[r2SCAN meta-GGA] ZrCu2Zn in Fm-3m: elastic stiffness C11 = 178 GPa, elastic stiffness C12 = 117 GPa, elastic stiffness C44 = 68.7 GPa
[r2SCAN meta-GGA] Ca-Ir-Zn-Sn compound Ca₂Ir₂Zn₃Sn in Cm, #8: interband imaginary permittivity ε″ at 3 eV = 9.6, interband imaginary permittivity ε″ at 5 eV = 4.7